Calculated properties

With SevenNet-0 (machine-learned potential), we obtain for trigonal Ir$_5$Al$_7$ (space group P3m1) a lowest optical phonon at the zone centre (negative if imaginary) of 23.45 cm⁻¹.

With PBEsol, we obtain for VCu7 (space group Fm-3m) a lowest optical phonon at the zone centre (negative if imaginary) of 104.8 cm⁻¹.

With PET-MAD-S 1.6 (machine-learned potential), we obtain for triclinic MgGaAlSe$_3$Te (space group P1) a lowest optical phonon at the zone centre (negative if imaginary) of 73.95 cm⁻¹.

Calculations on cubic Ti$_3$IrN (space group Pm$\bar{3}$m) with PBEsol yield a lowest optical phonon at the zone centre (negative if imaginary) of 77.07 cm⁻¹.

Calculations on La3Au3Bi2AsH3 (space group R3) with PET-MAD-S 1.6 (machine-learned potential) yield a lowest optical phonon at the zone centre (negative if imaginary) of 37.27 cm⁻¹.

Calculations on cubic Mg$_6$TiO$_8$ (space group Fm$\bar{3}$m) (uniaxial strain ε = +1% along [001]) with rigid-ion Morse (force field) yield a lowest optical phonon at the zone centre (negative if imaginary) of 153.5 cm⁻¹.

Calculations on tetragonal Pt$_2$Cu$_3$Al$_5$ (space group P4/mmm) with MACE-MPA-0 (machine-learned potential) yield a lowest optical phonon at the zone centre (negative if imaginary) of 53.73 cm⁻¹.

With SevenNet-l3i5 (machine-learned potential), we obtain for rhombohedral InSbF$_6$ (space group R$\bar{3}$) a lowest optical phonon at the zone centre (negative if imaginary) of -26.46 cm⁻¹.

With PET-OMat-S (machine-learned potential), we obtain for orthorhombic In$_3$Al$_2$As$_3$Sb$_2$ (space group Imm2) a lowest optical phonon at the zone centre (negative if imaginary) of 39.22 cm⁻¹.

Calculations on tetragonal Pt$_5$Co$_2$Sn (space group I4/mmm) with MACE-MPA-0 (machine-learned potential) yield a lowest optical phonon at the zone centre (negative if imaginary) of 62.74 cm⁻¹.

Calculations on rhombohedral Sc$_4$RuCu$_2$Zn (space group R$\bar{3}$m) with MACE-MPA-0 (machine-learned potential) yield a lowest optical phonon at the zone centre (negative if imaginary) of 88.37 cm⁻¹.

Calculations on cubic MnIrCoSn (space group F$\bar{4}$3m) with PBEsol yield a lowest optical phonon at the zone centre (negative if imaginary) of 167.0 cm⁻¹.